With r2SCAN, we obtain for Co substituting for Al at the Σ5 (310)[001] symmetric tilt grain boundary in θ-CuAl2 (substituting on the most compressed Al site, one solute atom per 0.91 nm²) (remark: not checked against measurements) an energy change on moving the solute from a substitutional site in bulk CuAl$_{2}$ to the segregation site of -0.83 eV. With LAK on r2SCAN geometries, we obtain for an O atom (bonded to 1 In and 2 Ga; 3.49 Å from the defect) at an O vacancy holding two H (charge +2; as one H on metal and a hydroxyl; the missing O was bonded to 1 Ga and 3 Zn; nearest metals Ga at 1.7 Å, Zn at 2.1 Å, Zn at 2.2 Å, Zn at 2.7 Å and Ga at 3.0 Å) in amorphous mixed oxide of indium, gallium and zinc in the atomic proportions 1:3:2 (remark: such values missed their lab check; a learned potential made the glass; includes a lasting rearrangement of the glass) a ¹⁷O quadrupolar coupling constant C_Q of 3.81 MHz. With r2SCAN with HSE06 band edges, we obtain for $\mathrm{H_{O}}$ in normal spinel magnesium aluminium oxide (chemical potentials referenced to the elemental phases) (remark: not checked against measurements) a defect formation energy at mid-gap of 4.99 eV and a most stable charge state with the Fermi level at midgap of 1 e. With r2SCAN+rVV10//rev-vdW-DF2, we obtain for the reaction SiBrI* → SiI* + Br* on Si/Ti-terminated C54-TiSi2(131) (axes a < b < c) (remark: not checked against measurements; a bond is so stretched that an adsorbate may be little more than its pieces; the surface itself rearranges) a ΔE of reaction with adsorbates at infinite separation of 0.13 eV. Calculations on Mo(110) with 25% of its top-layer atoms replaced by Co with RPBE (remark: the added element's arrangement is assumed) yield a WF of 4.27 eV. Calculations on Bi solute atom at the [001] symmetric tilt Σ5 (310) grain boundary in face-centred cubic Au (lowest-energy site, one solute atom per 0.54 nm²) with r2SCAN yield a d$_{min}$(Bi-Au) at the Bi solute of 2.93 Å, a Bader charge of solute Bi of 0.83 e and a Voronoi polyhedral volume of the Bi solute atom of 22.0 Å^3. Calculations on interstitial H in amorphous In-Ga oxide (In:Ga = 3:1) (charge -1, with H bonded to Ga at 1.69 Å, In at 2.01 Å, and 2.37 Å from the nearest O) with r2SCAN (remark: a learned potential made the glass; this method's wavenumbers just missed their lab check) yield an ω$_{max}$ of H (harmonic) of 1528 1/cm and a net Bader charge of H of -0.47 e. Calculations on the reaction HfCp2Cl2 → Hf(C5H5)2Cl* + Cl* (HfCp2Cl2 = dichlorobis(cyclopentadienyl)hafnium) on a-Al$_{2}$O$_{3}$ (7.2 OH/nm²) (1.11 nm² supercell) with r2SCAN+rVV10 (remark: this method missed its lab check on barriers; one patch of a glass that a learned potential made; the slab has a lower form) yield an activation energy from the adsorbed state of 0.18 eV and a TS energy relative to separated reactants of -1.21 eV. Calculations on a shorted capacitor of tetragonal (P4mm) BaTiO3 (001) between Au(001) electrodes (17 cation planes thick, ending in TiO2, fcc Au strained to fit the film, abrupt single-domain model, planes counted from the interface that the polarization points away from) with r2SCAN+rVV10 (remark: not checked against measurements) yield a Fermi-level density of states of cation layer 13 of 0.91 per eV per cation, a Fermi-level density of states of cation layer 14 of 0.011 per eV per cation, a Fermi-level density of states of cation layer 15 of 0.73 per eV per cation, a Fermi-level density of states of cation layer 16 of 0.0086 per eV per cation and a Fermi-level density of states of cation layer 17 of 0.29 per eV per cation. Calculations on a C atom (bonded to O and S, and to Co of the surface) of intact adsorbed COS on CoSi$_{2}$(111) (bare, Si-Co-Si termination) (adsorption density 0.91 nm⁻²) with r2SCAN ΔSCF on r2SCAN+rVV10 geometries (remark: not checked against measurements; at best metastable, as a reacted form is lower) yield a binding-energy shift ΔE$_{b}$ of the C 1s photoemission peak after adding the work function of the surface without adsorbates, taking C attached to O and S in gas-phase COS as zero of -4.57 eV, an initial-state part of the C 1s shift (relative to C bonded to O and S in gaseous COS, after adding the adsorbate-free surface's work function) of 0.09 eV and a final-state (screening) part of the C 1s shift (relative to C bonded to O and S in gaseous COS, after adding the adsorbate-free surface's work function) of -4.66 eV. Calculations on oxygen-vacancy–fluorine complex near the amorphous SiO$_{2}$/amorphous InGaZnO$_{4}$ interface (model no. 2) (distance from interface 1 into the amorphous SiO$_{2}$: 5.7 Å) with r2SCAN (remark: one site in one model; not checked against measurements) yield an E$_{bind}$ (> 0 if bound) relative to interstitial F 5.4 Å into amorphous SiO$_{2}$, E$_{F}$ at VBM (a-InGaZnO$_{4}$) of 3.52 eV, a binding energy (positive if bound) relative to interstitial F 5.4 Å into the amorphous SiO$_{2}$, Fermi level at mid-gap of amorphous InGaZnO$_{4}$ of 4.28 eV and an E$_{bind}$ (> 0 if bound) relative to interstitial F 5.4 Å into amorphous SiO$_{2}$, E$_{F}$ at CBM (a-InGaZnO$_{4}$) of 3.23 eV. Calculations on a Zn atom (bonded to 4 O; 3.39 Å from the defect) at an O vacancy (charge 0; the missing O was bonded to 4 In; nearest metals In at 2.0 Å, In at 2.0 Å, In at 2.5 Å, In at 3.0 Å and Zn at 3.4 Å) in amorphous mixed oxide of indium, gallium and zinc in the atomic proportions 10:1:1 with r2SCAN (remark: not checked against measurements; a learned potential made the glass; it may ionize in a larger cell; with the core hole its sign may differ) yield a Zn 1s BE shift (initial state only) vs. mean Zn BE of the defect-free film of 0.30 eV and a ΔE$_{B}$(Zn 1s, initial state) with respect to the same site in the defect-free cell of 0.02 eV. With r2SCAN + T-matrix and Boltzmann transport, we obtain for $\mathrm{Co_{In}}$ in cubic diindium trioxide (In site with S$_{6}$ symmetry, neutral charge state, defect concentration 1 × 10²⁰ cm⁻³) (remark: this method missed its lab check) an average rate of phonon scattering by defects at 0.5 THz from bond-stiffness changes alone of 0.0085 ns⁻¹, an average rate of phonon scattering by defects at 1 THz from bond-stiffness changes alone of 0.11 ns⁻¹, an average rate of phonon scattering by defects at 1.5 THz from bond-stiffness changes alone of 0.52 ns⁻¹, an average rate of phonon scattering by defects at 2 THz from bond-stiffness changes alone of 1.8 ns⁻¹, an average rate of phonon scattering by defects at 3 THz from bond-stiffness changes alone of 21 ns⁻¹ and an average rate of phonon scattering by defects at 4 THz from bond-stiffness changes alone of 32 ns⁻¹. Calculations on a random atom in amorphous InGaZnO4 (defect-free) with HSE06 ΔSCF on r2SCAN geometries (remark: not checked against measurements; a learned potential made the glass) yield an O 1s XPS binding-energy shift from the element's mean in the defect-free film (64-site average) of 0.02 eV, an O 1s chemical shift with respect to the average O 1s binding energy in the defect-free film, lowest of 64 sites of -0.98 eV, a highest O 1s core-level shift among 64 sites, relative to the mean O 1s binding energy of the defect-free film of 1.12 eV, a 1σ of the O 1s CLS (N = 64 sites) of 0.47 eV, an average O 1s BE shift for the 5 sites with 2 Ga and 1 Zn nearest neighbors (vs. the O mean in the defect-free film) of 0.38 eV and an O 1s core-level shift (CLS) averaged over the 6 sites with 2 In, 1 Ga and 1 Zn as bonded neighbours, referenced to the mean O binding energy in the defect-free film of -0.03 eV. Calculations on $\mathrm{In_{Si}}$ in CoSi (cobalt monosilicide) (space group P2$_{1}$3, no. 198) with r2SCAN + defect scattering theory (remark: not checked against measurements; only the initial slope, as a whole at.% may add far less) yield a specific residual resistivity (dilute limit) of 173 μΩ cm per at.%. Calculations on an O atom (bonded to 2 In and 1 Ga; 3.61 Å from the defect) at interstitial H (charge +1; as a hydroxyl; nearest metals Ga at 2.4 Å, Ga at 2.7 Å, In at 2.7 Å, Zn at 2.8 Å and Ga at 2.9 Å) in amorphous In-Ga-Zn oxide (In:Ga:Zn = 2:3:1) with HSE06 on r2SCAN geometries (remark: such values missed their lab check; a learned potential made the glass) yield a ¹⁷O quadrupolar coupling constant C_Q of 4.95 MHz.